CrMn3V4(110) slab (P4/mmm), slab thickness = 6.0 Å by r²SCAN (remark: doubtful) -> mean NN distance 2.479 angstrom, distance between the top and bottom atomic planes of the slab 4.489 angstrom, shortest interatomic distance 2.470 angstrom
FeSi2Ti2(010) slab (C2/m), slab thickness = 7.5 Å by r²SCAN -> mean NN distance 2.377 angstrom, distance between the top and bottom atomic planes of the slab 6.182 angstrom, shortest interatomic distance 2.235 angstrom
inverse trirutile Cr2O6W(100) slab, slab thickness = 6.8 Å by HSE06 (remark: not the ground state) -> mean NN distance 1.864 angstrom, distance between the top and bottom atomic planes of the slab 6.516 angstrom, shortest interatomic distance 1.795 angstrom
PdV(001) slab (P4/nmm), slab thickness = 17.8 Å by r²SCAN -> mean NN distance 2.577 angstrom, distance between the top and bottom atomic planes of the slab 16.44 angstrom, shortest interatomic distance 2.568 angstrom
Ag2TlAsS4 (I222), (010) surface, 6.8 Å film by r²SCAN -> mean NN distance 2.402 angstrom, distance between the top and bottom atomic planes of the slab 6.135 angstrom, shortest interatomic distance 2.155 angstrom
O3PdRa2(010) slab (Immm), slab thickness = 8.2 Å by r²SCAN -> mean NN distance 2.256 angstrom, distance between the top and bottom atomic planes of the slab 6.710 angstrom, shortest interatomic distance 1.992 angstrom
SrCa2Zn2, (100) film, about 9 Å thick (on the ordered crystal's own axes), with Mg for the outermost Ca by PBEsol -> mean NN distance 2.829 angstrom, thickness d from the bottommost to the topmost atom 7.129 angstrom, distance from a substituent to the closest unsubstituted atom of the slab 2.738 angstrom
VMo6 (R-3m), (10-11) surface, 7.5 Å film by r²SCAN -> mean NN distance 2.559 angstrom, distance between the top and bottom atomic planes of the slab 6.471 angstrom, shortest interatomic distance 2.452 angstrom
B2W(10-11) slab (R-3m), slab thickness = 12.3 Å by r²SCAN -> mean NN distance 1.914 angstrom, distance between the top and bottom atomic planes of the slab 10.45 angstrom, shortest interatomic distance 1.682 angstrom
AlC4TiV2(010) slab (C2/m), slab thickness = 4.4 Å by r²SCAN -> mean NN distance 1.967 angstrom, shortest interatomic distance 1.890 angstrom
Ti3V2N4 (C2/m), (110) surface, 11.1 Å film by r²SCAN -> mean NN distance 1.962 angstrom, distance between the top and bottom atomic planes of the slab 10.32 angstrom, shortest interatomic distance 1.809 angstrom
Fr2Se, (110) film, about 15 Å thick, with K for the outermost Fr by PBEsol -> mean NN distance 3.463 angstrom, thickness d from the bottommost to the topmost atom 11.20 angstrom, distance from a substituent to the closest unsubstituted atom of the slab 3.359 angstrom
L12 Pt3Zr(111) slab, slab thickness = 6.9 Å by r²SCAN -> mean NN distance 2.794 angstrom, distance between the top and bottom atomic planes of the slab 4.575 angstrom, shortest interatomic distance 2.777 angstrom
BaCdO2(001) slab (Pnma), slab thickness = 17.9 Å by HSE06 -> mean NN distance 2.301 angstrom, distance between the top and bottom atomic planes of the slab 16.87 angstrom, shortest interatomic distance 2.081 angstrom
RuCo2GeSi2 (P4mm), (110) surface, 4.1 Å film by PBEsol -> mean NN distance 2.375 angstrom, distance between the top and bottom atomic planes of the slab 2.281 angstrom, shortest interatomic distance 2.325 angstrom
SrCaAg2As2 (P-3m1), (11-20) surface, 11.1 Å film by r²SCAN -> mean NN distance 2.777 angstrom, distance between the top and bottom atomic planes of the slab 9.318 angstrom, shortest interatomic distance 2.555 angstrom
PdAgSn2, (11-20) film, about 10 Å thick, with Bi for the outermost Sn by PBEsol -> mean NN distance 2.709 angstrom, thickness d from the bottommost to the topmost atom 8.703 angstrom, distance from a substituent to the closest unsubstituted atom of the slab 2.759 angstrom
Pt2Th(001) slab (I4/mmm), slab thickness = 14.3 Å by r²SCAN -> mean NN distance 2.895 angstrom, distance between the top and bottom atomic planes of the slab 11.62 angstrom, shortest interatomic distance 2.854 angstrom
CMgN2(10-10) slab (R-3m), slab thickness = 5.6 Å by r²SCAN -> mean NN distance 1.409 angstrom, distance between the top and bottom atomic planes of the slab 6.786 angstrom, shortest interatomic distance 1.206 angstrom
MnTaTe2 (P21/c), two-dimensional (2D) nanosheet, 2 ML by rVV10 -> mean NN distance 2.540 angstrom, thickness d from the bottommost to the topmost atom 12.26 angstrom, mean spacing of neighbouring layers 7.572 angstrom
K5LiSb2 (R-3m), (10-10) surface, 5.1 Å film by r²SCAN -> mean NN distance 3.136 angstrom, distance between the top and bottom atomic planes of the slab 5.619 angstrom, shortest interatomic distance 2.613 angstrom
CaPdIn2, (001) film, about 8 Å thick, with Sn for the outermost In by PBEsol -> mean NN distance 2.740 angstrom, thickness d from the bottommost to the topmost atom 6.642 angstrom, distance from a substituent to the closest unsubstituted atom of the slab 2.667 angstrom
BaCa8Sr4(001) slab (C2/m), slab thickness = 16.4 Å by PBEsol -> mean NN distance 3.886 angstrom, distance between the top and bottom atomic planes of the slab 15.27 angstrom, shortest interatomic distance 3.815 angstrom
GaIn7S3Se5 (Pm), two-dimensional (2D) nanosheet, 1 monolayer by r2SCAN+D3(BJ) -> mean NN distance 2.542 angstrom, thickness d from the bottommost to the topmost atom 5.462 angstrom, lattice parameter a 3.923 angstrom, lattice constant b 13.60 angstrom
CdSnBi2 (I-42d), (110) surface, 9.5 Å film by r²SCAN -> mean NN distance 2.889 angstrom, distance between the top and bottom atomic planes of the slab 8.128 angstrom, shortest interatomic distance 2.837 angstrom
K2AuCoO4 (Amm2), (010) surface, 6.6 Å film by HSE06 -> mean NN distance 2.036 angstrom, distance between the top and bottom atomic planes of the slab 4.385 angstrom, shortest interatomic distance 1.818 angstrom
Se2Te2TiZr (P2/m), two-dimensional (2D) nanosheet, 3 ML by r2SCAN+D3(BJ) -> mean NN distance 2.663 angstrom, thickness d from the bottommost to the topmost atom 16.60 angstrom, mean spacing of neighbouring layers 6.509 angstrom
CuMg3Sc4(110) slab (P4/mmm), slab thickness = 4.6 Å by r²SCAN -> mean NN distance 2.843 angstrom, distance between the top and bottom atomic planes of the slab 3.754 angstrom, shortest interatomic distance 2.557 angstrom
InPdPtZr(110) slab (F-43m), slab thickness = 9.3 Å by r²SCAN -> mean NN distance 2.750 angstrom, distance between the top and bottom atomic planes of the slab 7.250 angstrom, shortest interatomic distance 2.713 angstrom
ordered Ga0.2Al0.8N(110) slab (I4/m), slab thickness = 18.3 Å by HSE06 -> mean NN distance 1.963 angstrom, distance between the top and bottom atomic planes of the slab 17.51 angstrom, shortest interatomic distance 1.821 angstrom
V2NbTa2C5 (I4/mmm), (110) surface, 6.5 Å film by r²SCAN -> mean NN distance 2.071 angstrom, distance between the top and bottom atomic planes of the slab 4.673 angstrom, shortest interatomic distance 1.931 angstrom
CoOsF6 (R-3), (11-20) surface, 10.4 Å film by r²SCAN -> mean NN distance 1.912 angstrom, distance between the top and bottom atomic planes of the slab 10.34 angstrom, shortest interatomic distance 1.798 angstrom